According to DFT-PBEsol, the Sr-Pd-Zn-Ga compound Sr2Pd3ZnGa4 (space group P-4m2, #115) (with the lattice vectors of Sr2Au3ZnGa4) has a bulk modulus of 63 GPa.
At the BLYP level, MgZrN2 (magnesium zirconium nitride) (space group P3m1, #156) shows a volume of 13.2 Å³/atom.
According to HSE06+D3, IrTeF (space group P3m1, #156) has a calculated band gap of 1.54 eV.
At the rev-vdW-DF2 level, W2NiAg (space group Pmm2) (at 4 GPa) shows a density of states within about 0.2 eV of the Fermi level of 0.707 states/eV per atom and a mean Fermi velocity of 3.657 10⁵ m/s.